Computed values

crystal; space group; system; theory; remark; result
SiO2 on Si3N4; -; "N atom (bonded to 1 H at 1.01 Å, 1 P at 1.70 Å and 1 Si at 1.73 Å; bonded to the added P; 0.5 Å into the amorphous Si3N4 from the interface) at a Si dangling bond (backed by three N) with P in place of the Si (charge 0; 2.1 Å into the amorphous Si3N4 from the interface) in a stack"; HSE06 hybrid DFT; one small model of the interface; intrinsic-atomic-orbital (IAO) charge of N (ground state) -0.96 e
polar orthorhombic (Pca21) HfO2 with La on 6.25% of the cation sites and compensating vacancies on 1.56% of the O sites; -; (001) film at -2% biaxial strain, one quasi-random Hf30La2O63 cell, uniform polarization reversal with the polar and spacer layers swapping roles; r²SCAN+rVV10; not checked against measurements; "switching barrier 82.0 meV per formula unit; energy of the reversed state relative to the start, with the dopants left in place 42.3 meV per formula unit; spontaneous polarization (half the charge switched along c) 55.0 μC/cm²"
PF2 adsorbed on Rh(100); -; -; RPBE//rev-vdW-DF2; the same calculation in rev-vdW-DF2 missed its lab check; formation energy (against HF(g), PH3(g) and H2(g)) -2.19 eV
cubic Y2O3; -; Mn interstitial migration, path: the lowest for long-range travel, charge +3; r2SCAN meta-GGA; "depends on the cell's size; a rival form or path lies close; the supercell may bias an open shell's anisotropy; not checked against measurements"; "lowest principal value of the saddle's elastic dipole less the ground state's orientation average (positive if it expands the crystal) -16.4 eV; middle principal value of the saddle's elastic dipole less the ground state's orientation average (positive if it expands the crystal) -3.0 eV; highest principal value of the saddle's elastic dipole less the ground state's orientation average (positive if it expands the crystal) 7.9 eV"
WF6 on GaN(0001) with F:top-Ga = 3:4; -; coverage 0.95 per nm², intact; r²SCAN+rVV10; "the slab has an unscreened polarization field; a bond of the surface opens"; "shortest bond from adsorbate W to surface F 2.02 Å; shortest bond from adsorbate F to surface Ga 1.95 Å; largest change in W-F bond length on adsorption 0.189 Å"
a free-standing (101) film of 3 cation layers cut from tetragonal (P42/nmc) Hf0.5Zr0.5O2; -; indexed on a 3.6 × 3.6 × 5.2 Å cell, Hf and Zr in alternate planes, with 4 × (O replaced by 2 F) on each face per 45 Å² cell; r²SCAN+rVV10; "not checked against measurements; it may have no barrier to the lower form; only metastable"; "effective coordination number in cation layer 1 (counted from the face with the higher vacuum level) 6.5; effective coordination number in cation layer 2 (counted from the face with the higher vacuum level) 7.1; effective coordination number in cation layer 3 (counted from the face with the higher vacuum level) 6.4"
F/Si(100)-(2×1) (1 ML, one F per dimer atom); -; Cl atom (bonded to Si of the surface) of reacted ClF3 (split into Cl (on Si) and 3 × F (on Si)), coverage 0.85 per nm²; PBEsol ΔSCF on r²SCAN+rVV10 geometries; other products may be lower; core-level Cl 2p3/2 binding energy (from the vacuum level of the adsorbate-free surface, calibrated to one measured line) 205.67 eV
O/Al(111) at a coverage of 21.8 atoms/nm²; -; recoil ejection of AlO from the surface, kick along the outward normal to the group AlO as a whole with ligands that it shared with its neighbours, which has 4 Al-Al, 3 Al-O and 2 O-Al bonds to the surface and whose Al lies 0.66 Å below the highest atom, 0.83 nm² cell at 0 K, one trajectory after a recoil of 15.28 eV; r²SCAN molecular dynamics; -; "magnetic moment within the AlO's atomic spheres (at 66.61 fs) 0.36 μB; magnetic moment within the AlO's atomic spheres (at 83.74 fs) 0.44 μB; magnetic moment within the AlO's atomic spheres (at 102.73 fs) 0.46 μB"
MgO; Fm-3m; Ga on Mg's site next to Ga on Mg's site, in its lowest form at each charge; HSE06 hybrid DFT; "the pair may not be bound; not checked against measurements"; "lowest principal value of the elastic dipole (positive if it expands the crystal) (charge -2, Fermi level at the valence band top) 26.7 eV; middle principal value of the elastic dipole (positive if it expands the crystal) (charge -2, Fermi level at the valence band top) 30.4 eV; highest principal value of the elastic dipole (positive if it expands the crystal) (charge -2, Fermi level at the valence band top) 35.9 eV"
gaseous WHEt5; -; name: pentaethylhydridotungsten; binary-encounter-Bethe (BEB) theory on G0W0 levels//ωB97X-D3(BJ); not checked against measurements; "peak total electron-impact ionization cross section 39.6 Å²; electron energy at the peak of the ionization cross section 68 eV"
amorphous 10:1:1 indium-gallium-zinc oxide; -; O atom (bonded to 3 In at 2.07 to 2.13 Å), defect-free, quenched sample 7; r²SCAN with semicore states; "such values missed their lab check; a learned potential made the glass"; quadrupole coupling C_Q of ¹⁷O 3.22 MHz
rutile SnO2; P42/mnm; Pd migration by the interstitial mechanism, path: the lowest for long-range travel along one line, charge +2; HSE06 hybrid DFT; not checked against measurements; "migration barrier 0.88 eV; migration volume (positive if pressure raises the barrier) 0.2 Å³; slope of the migration barrier with tensile biaxial strain in the (001) plane -30 meV/%; slope of the migration barrier with tensile strain under uniaxial stress along [100] -6 meV/%"
single Co_N substitutional defect in the first atomic layer of TiN(100); -; Co relaxes off the site; BEEF-vdW on rescaled rev-vdW-DF2 geometries; "the same calculation in rev-vdW-DF2 missed its lab check on pure metals; a lower state may have been missed; reference state: a lower magnetic state may have been missed"; segregation energy (from the like site 4.3 Å deep, negative if this site is favored) -1.68 eV
amorphous InGaZnO4 of low density (4.75 g/cm³); -; "O atom (bonded to 3 In; 3.33 Å from the defect) at an O vacancy holding one H (charge -1; as H on metal; the missing O was bonded to 2 In, 1 Ga and 1 Zn; nearest metals In at 1.7 Å, Ga at 2.0 Å, In at 2.4 Å, Zn at 2.7 Å and Zn at 3.4 Å)"; r2SCAN meta-GGA; "not checked against measurements; a learned potential made the glass; it may ionize in a larger cell; metals trap two of the electrons, and in HSE06 such forms are almost never as stable as charge +1; without the cell's charged background, about 0.2 eV higher per unit of positive charge; with the core hole its sign may differ"; "initial-state O 1s binding-energy shift (relative to its element's mean in the defect-free film) -0.41 eV; initial-state O 1s binding-energy shift (relative to the same atom without the defect) 0.00 eV"
SiO2(101) (α-cristobalite, 4.9 single silanols/nm²); -; "band of the Si-O stretch of OH bonded to Si (mixed with the motion of the slab's own bonds; one mode per cell) at the reacting site before the step O-HfBr3* + H2S → O-HfBr2(SH)* + HBr (earlier: HfBr4 binds at O-H and loses Br as HBr), 1.6 nm² cell"; DFT (PBEsol); -; mean length of the stretching bonds 1.629 Å
dissociation step *Hf(NH)F2 → *HfF2 + *NH on the (100) facet of HfN terminated by both Hf and N; -; -; RPBE//rev-vdW-DF2; -; activation barrier from the adsorbed reactant 2.24 eV